r2SCAN meta-GGA gives the recoil ejection of HfF from the surface of reconstructed bare monoclinic HfO2(001) with O then replaced by 2 F at 0.9 per nm² (whole-group outward normal kick of HfF (shared ligands counted), surface bonds 6 Hf-O + 1 F-Hf, Hf depth 1.42 Å below the highest atom, 1.06 nm² cell at 0 K) a mean Hf–O anchoring bond length, pre-kick of 2.17 Å, a pre-kick F-Hf surface-attachment bond length of 2.01 Å, an intra-group Hf-F bond length in the unkicked structure of 2.33 Å, a group Bader charge q_Bader before recoil of 1.88 e, a pre-kick Bader charge of the kicked Hf of 2.63 e and a mean partial charge from Bader analysis on the hafnium attached to it before momentum transfer of 2.56 e.
DFT (PBEsol) gives the step running along the [0001] direction on the (10-10) facet of Co (P6_3/mmc) (8-fold coordinated Co atom (cutoff 2.92 Å) on the unreconstructed (3-1-20) vicinal surface, monolayer-high steps, 6.1 Å wide terraces with closely spaced top two planes, edge termination second lowest in PBEsol energy, with 5-fold coordinated Co as its least coordinated atom) a displacement u⊥ from the bulk lattice site (normal to the vicinal plane, positive outwards) of -0.10 Å, a mean bond strain with respect to the bulk crystal of -1.5 %, an εd − EF (occupied states only) of -2.11 eV and a magnetic moment on the atom of 1.80 μ_B.
HSE06 hybrid DFT predicts that Mn_Hf in hafnium zirconium oxide (HfZrO4) (P-1) (alloy with an ordered atomic arrangement) (remark: this method missed its lab check on levels) has a spectral width of the emission at T = 300 K (h⁺ capture, initial q = -2) of 0.74 eV.
HSE06-D3(BJ)//r2SCAN+rVV10 with a CCSD(T) cluster correction gives the etch step (*O)2SiF2 + HF(g) → (*O)SiF3 + *OH (HF breaking the Si-O back bond; once the site has reacted with 1 HF) on α-quartz SiO2(10-10) at 7.6 vicinal silanol groups/nm² (1.31 nm² slab model) (remark: not checked against measurements) a ΔE_ads prior to reaction (< 0 when bound) of -0.70 eV and a reaction energy from separated reactants to product of -0.23 eV.
DD-r2SCAN predicts that C on Si's site next to N on C's site in 4H-SiC (P63mc) (in its lowest form at each charge) (remark: not checked against measurements) has a donor level (+/0) above Ev of 1.80 eV, a rate of change with pressure of ET − EV for the (+1/0) level of 8 meV/GPa and a pressure derivative of the (+1/0) level depth below the conduction-band minimum of -5 meV/GPa.
DFT-LDA gives Li/Si co-doped zinc-blende GaN (2.08% Li and 4.17% Si, as fractions of cation sites) (unstressed, disorder represented by a single Ga45Si2LiN48 quasirandom cell) (remark: not checked against measurements) an a-axis lattice constant of 4.444 Å.
r2SCAN+rVV10 predicts that the band of the bend of OH bonded to three Al (mixed with the antisymmetric Al-O stretch of OH bonded to three Al; the lower in wavenumber of 2 such; 7 modes per cell) on hydroxylated α-Al2O3(0001), with 5.1 terminal OH and 5.1 bridging OH per nm² (1.4 nm² cell) (remark: not checked against measurements) has a surface-normal component of the infrared intensity per cell of 20 km/mol.
ωB97X-D3(BJ) predicts that the gas-phase protolysis SiH2I2 + (CH3)3CNH2 → SiHI2NHC(CH3)3 + H2 has an entropy of activation at 298 K and 1 bar (singlet pathway, from separated reactants) of -186.5 J/(mol K) and a zero-point energy of the singlet transition state relative to the separated reactants of -5.9 kJ/mol.
LAK with a full core hole on r2SCAN geometries predicts that an O atom (neighbours Ga at 1.82 Å (which has 4 O), Ga at 1.84 Å (4 O), In at 2.24 Å (6 O); 1.98 Å from the defect) at an O vacancy (charge +2; the missing O was bonded to 1 In and 2 Ga; nearest metals Ga at 2.2 Å, Ga at 2.3 Å, In at 2.5 Å, Ga at 2.8 Å and Ga at 3.6 Å) in amorphous In-Ga oxide (In:Ga = 1:1) (remark: such values missed their lab check; a learned potential made the glass) has an E_onset(with defect) − E_onset(without defect) for the same atom's O K-edge absorption of -0.04 eV and a shift of the intensity-weighted mean energy of the O K-edge absorption vs. the same atom with the defect absent of -0.33 eV.
r2SCAN on HSE06 geometries gives In_Si-Se_Si in diamond cubic Si (Fd-3m) (charge 0, spin 1/2, about C3v symmetry, nucleus: Si with 4 Si at 2.35 to 2.36 Å, 5.82 Å from the atom with the most spin, mean of 3 alike) (remark: probably depends on the cell's size; the isotropic part lacks core polarization) a ²⁹Si isotropic hyperfine coupling constant of -16.7 MHz and a silicon-29 dipolar hyperfine coupling constant (A∥ − A_iso)/2 of -0.31 MHz.
B3LYP-D4/C-PCM with no outer waters gives aqueous [Pt(C2HO4)(H2O)3]⁺ (square planar, singlet, ligand bound by 1 carboxyl O, protonated at carboxyl O; ligand, in any protonation state: oxalate) a d(Pt–O_carboxyl) of 2.009 Å, a distance from Pt to the nearest coordinated water oxygen of 2.037 Å and a max. platinum–water bond length r(Pt–Ow) of 2.057 Å.
r2SCAN+rVV10//rev-vdW-DF2 predicts that AlH(CH3)2 adsorbed on Al/Rh-terminated RhAl(110) precovered with 15.8 Rh per nm² (1.01 nm² cell) (remark: the same calculation in rev-vdW-DF2 missed its lab check on clean surfaces; a bond is so stretched that an adsorbate may be little more than its pieces; a pose with a barely broken bond is lower; an adsorbed state may be short-lived; it may split as it lands) has an adsorption energy, with more negative values meaning stronger binding of -3.59 eV and an adsorption energy penalty vs. the clean surface (positive = weaker binding) of -0.88 eV.